Task: estimate the r²SCAN result for trigonal BaCa2SrNb2O9 (space group No. 164).
Answer: mean atomic volume 15.7 Å³ per atom

Q: What does optB86b-vdW give for C54 titanium disilicide (under uniaxial strain of +2.4% in the [100] direction)?
A: The calculated band gap E_g is 0.00 eV.
When unstrained TiSi2 (face-centred orthorhombic, Fddd) is measured, the band gap is 0 eV (a metal, no gap).

Q: What does LDA give for cubic Ca4Au (space group No. 221) (remark: doubtful: it includes the strain energy of another functional's geometry)?
A: The ΔH_f is -0.28 eV/atom.

Task: estimate the GGA-PBEsol result for tetragonal Ti6In2N (space group No. 123).
Answer: lattice constant a 4.138 angstrom, c-axis length 8.232 angstrom, crystal density 6.253 g/cm3 and nearest-neighbor distance averaged over all atoms 2.447 angstrom